Simulation summary

1. an extra In atom in amorphous TiSi, relaxed from the largest voids, mean over sites: r2SCAN (remark: a learned potential made the glass) electrons lost by In at its resting site (Bader analysis) -0.28 e, atomic volume of In at its relaxed site from Bader analysis 20.7 Å3, atomic magnetic moment of In at a local energy minimum 0 μ_B, d_NN of In at its relaxed site 2.65 Å
2. Mo₃Al (#223), vacancy-mediated migration of In, substitutional on the Mo site, paired with V_Mo: r2SCAN QTAIM (Bader) net atomic charge of In at the saddle point -0.35 e, local magnetic moment on In in the transition state 0 μ_B, relaxation volume at the saddle point 5.6 Å3, minimum In-Mo distance at the transition state 2.67 Å, minimum In-Al distance at the transition state 2.73 Å
3. MoC (molybdenum monocarbide) (#187), interstitial In diffusion: r2SCAN QTAIM charge of In in the ground-state configuration 0.24 e, magnetic moment of the indium atom in the minimum-energy configuration 0 μ_B, relaxation volume in the lowest-energy state 22.5 Å3, minimum In-C distance in the ground state 2.10 Å, minimum In-Mo distance in the ground state 2.34 Å
4. wurtzite GaN (P63mc), In on Ga's site next to interstitial H, charge +1, atom: In with 4 N at 2.08 to 2.23 Å, part of the defect: r2SCAN In Bader charge q (ground state) 1.59 e
5. TiTaN₂ (#141), In incorporated on the N sublattice, alloy with an ordered atomic arrangement: r2SCAN QTAIM atomic charge q(In) -0.65 e, magnetic moment on the In atom 0 μ_B, relaxation volume 21.4 Å3, minimum In-Ti distance 2.37 Å, minimum In-Ta distance 2.50 Å, minimum In-N distance 2.74 Å
6. amorphous Ta₄N with one Ta atom replaced by In, averaged over the different sites: r2SCAN (remark: a learned potential made the glass) Bader effective charge of In, positive for electron loss -0.32 e, V_B(In) 19.5 Å3, local magnetic moment of In 0 μ_B, distance from In to its nearest neighbor 2.56 Å
7. TiAlN₂ (#141), In incorporated on the N sublattice, alloy with an ordered atomic arrangement: r2SCAN QTAIM atomic charge q(In) -1.29 e, magnetic moment on the In atom 0 μ_B, relaxation volume 22.7 Å3, minimum In-Al distance 2.32 Å, minimum In-Ti distance 2.34 Å, minimum In-N distance 2.91 Å
8. bixbyite In2O3 (Ia-3), W on In's site next to Zn on In's site, charge +2, on the In site with 6 O at 2.13 to 2.23 Å: r2SCAN Q_In (Bader, single atom at r = 2.9 Å from the defect centre) 1.94 e, Q_O (Bader, single atom at r = 3.0 Å from the defect centre) -1.21 e, Q_In (Bader, single atom at r = 3.1 Å from the defect centre) 1.95 e, average partial charge from Bader analysis of 2 oxygen atoms 3.4 Å away from the defect center -1.26 e, Q_In (Bader, single atom at r = 3.8 Å from the defect centre) 1.94 e, Q_O (Bader, single atom at r = 3.9 Å from the defect centre) -1.27 e
9. bare TiN(100), In atom (in C2H6In; bonded to 2 C, and to N and Ti of the surface) of the adsorbed product of the step InMe3 → InMe2* + Me*, coverage 0.86 per nm²: r2SCAN on r2SCAN+rVV10 geometries (remark: the product may have lower forms) ground-state q_Bader(In) 0.62 e, In Bader charge (core-hole state, incl. hole charge) 0.84 e, number of electrons gained by the adsorbate on core-hole formation from Bader analysis, which overestimates the charge transfer 0.74
10. TiB₂ (titanium diboride) (#191), In incorporated on the B sublattice: r2SCAN QTAIM atomic charge q(In) -0.49 e, magnetic moment on the In atom 0 μ_B, relaxation volume 19.5 Å3, minimum In-B distance 2.03 Å, minimum In-Ti distance 2.52 Å
11. Ru(0001), with a quarter layer of O in hcp hollows (2×2), In atom (in C2H6In; bonded to 2 C, and to O of the surface) of the adsorbed product of the step InMe3 → InMe2* + Me*, coverage 0.99 per nm²: r2SCAN on r2SCAN+rVV10 geometries (remark: the product may have lower forms) ground-state q_Bader(In) 1.32 e, In Bader charge (core-hole state, incl. hole charge) 1.49 e, number of electrons gained by the adsorbate on core-hole formation from Bader analysis, which overestimates the charge transfer 0.65
12. Ta₅N₆ (#193), interstitial In diffusion: r2SCAN QTAIM charge of In in the ground-state configuration 1.79 e, magnetic moment of the indium atom in the minimum-energy configuration 0 μ_B, relaxation volume in the lowest-energy state 12.8 Å3, minimum In-N distance in the ground state 2.14 Å
13. Re (rhenium) (#194), vacancy-mediated migration of In, substitutional on the Re site, paired with V_Re: r2SCAN QTAIM (Bader) net atomic charge of In at the saddle point 0.36 e, local magnetic moment on In in the transition state 0 μ_B, relaxation volume at the saddle point 1.2 Å3, minimum In-Re distance at the transition state 2.77 Å
14. (101) surface of α-cristobalite SiO₂ with OCH₃ at a coverage of 4.9 nm⁻², In atom (in C2H6In; bonded to 2 C, and to O of the surface) of reacted InMe3 (split into C2H6In (on O) and C2H6 (with CH3 from the slab, with no bond to the surface)), 0.61 nm⁻² coverage: r2SCAN on r2SCAN+rVV10 geometries (remark: other products may be lower) ground-state q_Bader(In) 1.44 e, In Bader charge (core-hole state, incl. hole charge) 1.84 e, number of electrons gained by the adsorbate on core-hole formation from Bader analysis, which overestimates the charge transfer 0.26
15. clean In₀.₅Ga₀.₅As(110) surface, surface In atom (bonded to 3 As, and to I of the adsorbate; 0.3 Å below the adsorbate-free surface's top heavy atom) beside reacted SiH2I2 (split into H2ISi (on As) and I (on In)), 0.69 nm⁻² coverage: r2SCAN on r2SCAN+rVV10 geometries (remark: the alloy is an ordered stand-in; other products may be lower) ground-state q_Bader(In) 0.88 e, In Bader charge (core-hole state, incl. hole charge) 0.97 e
16. Nb₄N₃ (#139), interstitial In diffusion: r2SCAN QTAIM charge of In in the ground-state configuration -0.51 e, magnetic moment of the indium atom in the minimum-energy configuration 0 μ_B, relaxation volume in the lowest-energy state 20.4 Å3, minimum In-Nb distance in the ground state 2.49 Å, minimum In-N distance in the ground state 3.04 Å